DFT results

When Ir2Rh4Al3Ga3 (Pmmm) (1 + 1 superlattice) is calculated with r2SCAN, the average distance d$_{avg}$ from Al to the 8 nearest atoms is 2.589 Å.